* wurtzite GaN, Cd_{Ga}-Gaᵢ pair, charge +1, spin 1/2, about Cs symmetry, nucleus: Cd with 3 N at 2.05 to 2.21 Å and 1 Ga at 2.43 Å, part of the defect, 2.43 Å from the atom with the most spin: r²SCAN on HSE06 geometries (remark: this charge is never the stable one) net spin on the atom (in its Voronoi cell) 0.018 electrons
* Hf1 O4 Zr1 [No. 7], N_{O}-Y_{Zr} pair, polar orthorhombic phase, Hf and Zr in alternate (001) planes, charge +1, spin 1/2, on the O site with 2 Hf and 1 Zr at a mean 2.11 Å, about C1 symmetry, nucleus: Y with 7 O at 2.15 to 3.02 Å and 1 N at 2.62 Å, part of the defect, 2.62 Å from the atom with the most spin: PBEsol on HSE06 geometries net spin on the atom (in its Voronoi cell) 0.024 electrons
* cubic InP [No. 216], N_{P}-V_{In} pair, charge -2, spin 1/2, about Cs symmetry, nucleus: P with 4 In at 2.56 to 2.58 Å, 4.06 Å from the atom with the most spin, mean of 2 alike: PBEsol on HSE06 geometries net spin on the atom (in its Voronoi cell) 0.045 electrons
* beta-Si3N4 [P63/m], Rh on Si's site, charge -1, spin 1, about C1 symmetry, nucleus: Si with 4 N at 1.68 to 1.77 Å, 2.85 Å from the atom with the most spin: HSE net spin on the atom (in its Voronoi cell) 0.005 electrons, net s spin on the atom (in its PAW sphere) -0.001 electrons, net d spin on the atom (in its PAW sphere) 0.003 electrons
* ferroelectric orthorhombic HfO₂, F_{O}-Sc_{Hf} pair, charge +1, spin 1/2, on the O site with 3 Hf at a mean 2.10 Å, about C1 symmetry, nucleus: Hf with 7 O at 2.03 to 2.24 Å, 2.24 Å from the atom with the most spin: r²SCAN on HSE06 geometries (remark: a lower, rearranged state exists; the electron may be partly the host's own) net spin on the atom (in its Voronoi cell) -0.012 electrons
* hafnon (HfSiO₄), Al_{Si}-N_{O} pair, charge +1, spin 1/2, about C1 symmetry, nucleus: Si with 4 O at 1.60 to 1.75 Å, 2.55 Å from the atom with the most spin: DD-PBE0 on HSE06 geometries (remark: this charge is never the stable one) net spin on the atom (in its Voronoi cell) 0.009 electrons
* diamond cubic Si [No. 227], Se_{Si}-Clᵢ pair, charge 0, spin 1/2, about Cs symmetry, nucleus: Si with 4 Si at 2.36 to 2.37 Å, 5.84 Å from the atom with the most spin, mean of 2 alike: PBEsol on HSE06 geometries (remark: probably depends on the cell's size; sensitive to the k-mesh) net spin on the atom (in its Voronoi cell) 0.005 electrons
* cubic GaAs, N_{As}-Sn_{Ga} pair, charge 0, spin 1/2, about C3v symmetry, nucleus: Ga with 4 As at 2.46 Å, 10.39 Å from the atom with the most spin, mean of 3 alike: DD-PBE0 on HSE06 geometries (remark: a mean over unlike nuclei or directions) net spin on the atom (in its Voronoi cell) 0.007 electrons
* anatase TiO₂ [No. 141], Ni_{Ti}, charge -1, spin 1/2, about D2d symmetry, nucleus: Ni with 6 O at 1.85 to 1.99 Å, part of the defect and with the most spin: PBEsol on HSE06 geometries net spin on the atom (in its Voronoi cell) 0.725 electrons
* 4H-SiC [No. 186], Ga_{Si}-Si_{C} pair, 4H polytype, charge 0, spin 1/2, on the hexagonal site of Si and the quasi-cubic site of C, about Cs symmetry, nucleus: C with 4 Si at 1.87 to 1.90 Å, 3.11 Å from the atom with the most spin, mean of 2 alike: r²SCAN on HSE06 geometries net spin on the atom (in its Voronoi cell) 0.050 electrons
* C [No. 227], Si_{C}-V_{C} pair, charge +1, spin 1/2, about C2h symmetry, nucleus: C with 4 C at 1.54 to 1.56 Å, 2.49 Å from the atom with the most spin, mean of 2 alike: r²SCAN on HSE06 geometries net spin on the atom (in its Voronoi cell) 0.015 electrons
* rock-salt MgO, F_{O}-Sc_{Mg} pair, charge 0, spin 1, about Cs symmetry, nucleus: Sc with 5 O at 2.19 to 2.26 Å and 1 F at 2.34 Å, part of the defect and with the most spin: PBEsol on HSE06 geometries (remark: the ground state is unsure; not a gapped ground state in this method) net spin on the atom (in its Voronoi cell) 0.794 electrons
* alpha-Al2O3 [R-3c], Si on Al's site next to Si on Al's site, charge -1, spin 1/2, about C3 symmetry, nucleus: Si with 3 O at 1.63 Å and 1 Si at 2.15 Å, part of the defect, 2.15 Å from the atom with the most spin: r²SCAN on HSE06 geometries (remark: this charge is never the stable one) net spin on the atom (in its Voronoi cell) 0.004 electrons
* zinc-blende SiGe, B_{Ge}-Fᵢ pair, an ordered alloy, charge -1, spin 1/2, about Cs symmetry, nucleus: Si with 4 Ge at 2.39 to 2.40 Å, 5.51 Å from the atom with the most spin: DD-PBE0 on HSE06 geometries (remark: this charge is never the stable one; probably depends on the cell's size) net spin on the atom (in its Voronoi cell) 0.031 electrons
* alpha-quartz SiO₂, N_{O}-Zr_{Si} pair, charge +2, spin 1/2, about C1 symmetry, nucleus: Si with 4 O at 1.58 to 1.74 Å, 2.74 Å from the atom with the most spin: PBEsol on HSE06 geometries net spin on the atom (in its Voronoi cell) 0.004 electrons
* 3C-GaP, S_{P}-V_{Ga} pair, charge -1, spin 1/2, about Cs symmetry, nucleus: P with 4 Ga at 2.36 to 2.38 Å, 3.97 Å from the atom with the most spin, mean of 2 alike: r²SCAN on HSE06 geometries net spin on the atom (in its Voronoi cell) 0.022 electrons
* cubic Y₂O₃ [No. 206], Sb_{Y}, charge -3, spin 1/2, on the Y site with 6 O at a mean 2.28 Å, about C2 symmetry, nucleus: Y with 6 O at 2.18 to 2.37 Å, 3.29 Å from the atom with the most spin, mean of 2 alike: r²SCAN on HSE06 geometries (remark: this charge is never the stable one) net spin on the atom (in its Voronoi cell) 0.031 electrons
* O4 Si1 Zr1 [No. 141], F_{O}-V_{Zr} pair, charge 0, spin 1/2, about C1 symmetry, nucleus: F with 1 Si at 1.62 Å and 1 Zr at 2.48 Å, part of the defect, 3.17 Å from the atom with the most spin: r²SCAN on HSE06 geometries (remark: this charge is never the stable one) net spin on the atom (in its Voronoi cell) 0.000 electrons
* monoclinic ZrO2 [P21/c], Sc on Zr's site next to interstitial H, charge -1, spin 1/2, about C1 symmetry, nucleus: Zr with 7 O at 2.04 to 2.29 Å, 3.39 Å from the atom with the most spin: r²SCAN on HSE06 geometries (remark: this charge is never the stable one) net spin on the atom (in its Voronoi cell) 0.053 electrons
* argutite (GeO₂), Cu_{Ge}, charge 0, spin 3/2, about Cs symmetry, nucleus: Cu with 6 O at 1.90 to 1.98 Å, part of the defect and with the most spin: PBEsol on HSE06 geometries (remark: not a gapped ground state in this method) net spin on the atom (in its Voronoi cell) 0.977 electrons
* tetragonal SrTiO₃ [No. 140], Au_{Ti}, charge -2, spin 1/2, about C1 symmetry, nucleus: Au with 6 O at 2.09 to 2.33 Å, part of the defect and with the most spin: r²SCAN on HSE06 geometries (remark: this charge is never the stable one; some of the distortion may be the host's own) net spin on the atom (in its Voronoi cell) 0.515 electrons
* hexagonal La2O3 [P-3m1], Al on La's site next to N on O's site, charge +2, spin 1/2, on the O site with 4 La at a mean 2.39 Å, about C1 symmetry, nucleus: La with 7 O at 2.33 to 2.82 Å and 1 N at 2.88 Å, 2.88 Å from the atom with the most spin: r²SCAN on HSE06 geometries net spin on the atom (in its Voronoi cell) 0.008 electrons
* wurtzite ZnO, Ag_{Zn}-N_{O} pair, charge +3, spin 1/2, about Cs symmetry, nucleus: Ag with 2 O at 2.00 Å and 1 N at 2.04 Å, part of the defect, 2.04 Å from the atom with the most spin: PBEsol on HSE06 geometries net spin on the atom (in its Voronoi cell) 0.000 electrons
* bixbyite In₂O₃, Tc_{In}, charge +3, spin 1/2, on the In site with 6 O at a mean 2.19 Å, about C2 symmetry, nucleus: Tc with 6 O at 1.78 to 2.18 Å, part of the defect and with the most spin: HSE net spin on the atom (in its Voronoi cell) 0.780 electrons, net s spin on the atom (in its PAW sphere) 0.003 electrons, net p spin on the atom (in its PAW sphere) 0.002 electrons, net d spin on the atom (in its PAW sphere) 0.754 electrons, net f spin on the atom (in its PAW sphere) 0.001 electrons